{"compound": "Rb2CaSn2Se4", "space_group": "No. 12", "method": "DFT-HSE06", "average Ca-site bond length (6 nearest neighbors) [Å]": 3.006}
{"compound": "MnAl3", "space_group": "No. 136", "method": "DFT-PBEsol", "mean atomic volume [Å³ per atom]": 16}
{"compound": "PbHg3Te4", "space_group": "No. 121", "method": "DFT-PBEsol", "theoretical bandgap [eV]": 0.2}
{"compound": "ScAgAlSn", "space_group": "Pmmm", "method": "OFR2", "DOS near EF (about ±0.2 eV) [states/eV per atom]": 0.324, "mean Fermi speed [10⁵ m/s]": 7.486}
{"compound": "ZnAl2SnN4", "space_group": "No. 6", "method": "DFT-HSE06", "CBM effective mass [m_0]": 0.22}
{"compound": "CsRb3Gd4Se8", "space_group": "R-3m", "method": "DFT-PBEsol", "mean atomic volume [Å³ per atom]": 31}
{"compound": "MgSc2Sn2", "space_group": "No. 127", "method": "SevenNet-l3i5 (machine-learned potential)", "elastic constant C44 [GPa]": 33.71, "νH": 0.300, "aggregate compressional wave velocity VP [km/s]": 4.399, "polycrystalline transverse sound velocity [km/s]": 2.351, "θD from elastic constants [K]": 272.6}
{"compound": "La3Cu2Sn4", "space_group": "No. 12", "system": "(100) plane strained biaxially by +2%", "method": "HISS", "mean atomic volume [Å³ per atom]": 27}
{"compound": "rhombohedral BaBiO3", "space_group": "R-3", "system": "+3.6% shear strain between [0001] and [11-20]", "method": "SG4", "remark": "doubtful: the cells may differ in a second way, such as a distortion that only some of them made, so their differences needn't come from the stated change", "theoretical bandgap [eV]": 0.3}
{"compound": "Na5AgAs2S8", "space_group": "Pm", "system": "+0.75% uniaxial strain along [010]", "method": "DFT-r2SCAN", "remark": "doubtful", "CBM effective mass [m_0]": 0.45}
{"compound": "InBP2", "space_group": "P3m1", "method": "PET-OMat-S (machine-learned potential)", "elastic constant C44 [GPa]": 50.85, "νH": 0.270, "empirically predicted hardness HV [GPa]": 6.880, "aggregate compressional wave velocity VP [km/s]": 5.795, "polycrystalline transverse sound velocity [km/s]": 3.255, "θD from elastic constants [K]": 410.7}
{"compound": "SnCdZn2O4", "space_group": "No. 156", "method": "r2SCAN+rVV10", "remark": "doubtful: it includes the strain energy of another functional's geometry", "ΔHf [eV per atom]": -1.3}
{"compound": "w-InN", "system": "(0001)-plane biaxial strain: +2.25%, cell clamped out of plane", "method": "GFN1-xTB (tight binding)", "strain energy per atom [meV atom⁻¹]": 9.115, "half-trace of the in-plane stress tensor (compression negative) [GPa]": 3.561}
{"compound": "Na2CdSiSeS3", "space_group": "No. 35", "method": "DFT-HSE06", "mean atomic volume [Å³ per atom]": 22}
{"compound": "Rh4Fe", "space_group": "No. 166", "method": "DFT-PBEsol", "spin polarisation of the electronic states near the Fermi level [%]": -4.65, "maximum local spin moment [μ_B]": 2.560}
{"compound": "MgGaAlS3Se", "space_group": "Cc", "method": "SOGGA", "ΔHf [eV per atom]": -0.9}
{"compound": "Sr4Sn3O10", "space_group": "No. 139", "system": "(100) plane strained biaxially by +0.8%", "method": "DFT-r2SCAN", "mean atomic volume [Å³ per atom]": 14}
{"compound": "Sb3AsS3", "space_group": "No. 166", "system": "(0001) plane strained biaxially by +0.75%", "method": "r2SCAN+D3(BJ)", "DOS near EF (about ±0.4 eV) [states/eV per atom]": 0.086, "strain energy per atom [meV atom⁻¹]": 0.890, "half-trace of the in-plane stress tensor (compression negative) [GPa]": 0.753}
{"compound": "SrPt2SnGe", "space_group": "No. 129", "method": "DFT-r2SCAN", "ΔHf [eV per atom]": -0.9}
{"compound": "Sn3Ge2Si7", "space_group": "No. 156", "system": "(11-20) plane strained biaxially by -1%", "method": "rMS-RPBEl", "theoretical bandgap [eV]": 0.3}
{"compound": "MnNiAl2", "space_group": "No. 123", "method": "GAM", "ΔHf [eV per atom]": -0.5}
{"compound": "La2Cu2Zn", "space_group": "No. 71", "method": "DFT-r2SCAN", "theoretical bandgap [eV]": 0.0}
{"compound": "NiAs-type ScTe", "space_group": "P63/mmc", "system": "+2.25% shear strain between [1-100] and [11-20]", "method": "DFT-PBEsol", "remark": "doubtful", "mean Fermi speed [10⁵ m/s]": 3.138}
{"compound": "MgCrRh2", "space_group": "No. 123", "method": "PET-OMat-S (machine-learned potential)", "bulk modulus B [GPa]": 135}